Task: estimate the hybrid DFT (HSE06) result for the Si-site vacancy in the interface region of SiO2 on a 4H-SiC(1-100) substrate (1.0 Å into the 4H-SiC from interface 1, at a site bonded to 3 C + 1 O) (remark: one site in one model; the defect moves or rebonds away from this site; includes a wider rearrangement of the stack; this method missed its lab check).
Answer: +1/0 CTL referenced to the VBM of amorphous SiO2 3.74 eV, Ec − E(+1/0), amorphous SiO2 3.73 eV, thermodynamic transition level ε(0/-1) relative to the 4H-SiC valence band maximum 2.26 eV, ε(0/-1) relative to the conduction band minimum of 4H-SiC, measured downward 0.87 eV, 0/-1 CTL referenced to the VBM of amorphous SiO2 4.41 eV and Ec − E(0/-1), amorphous SiO2 3.06 eV